Formula & Symmetry & Functional & Remark & ΔHf [eV atom⁻¹] \\
\hline
ZnPt3V2 & #123 & HSE06 & doubtful: it includes the strain energy of another functional's geometry & -0.7 \\